Computed values

cubic niobium-germanium(110) on cubic niobium-tin(110), fit 3 was studied in r²SCAN+rVV10, where its work of separation (WoS) equals 5.27 J/m², its minimum distance across the interface d_min equals 2.74 Å and its contact potential Vc equals -0.101 eV.